Computed values

r2SCAN gives EuYAl2O6 (Pmc21) a largest atomic moment of 5.97 μB, a magnetisation of 0.68 T and a lead of parallel spins over the best other order of 0.0 meV per magnetic atom.
r2SCAN gives ferberite (FeWO4) (P2/c) a density of 7.62 g/cm³. Measurements on it find a density of 7.52 g/cm³ (wolframite, 298 K, X-ray diffraction).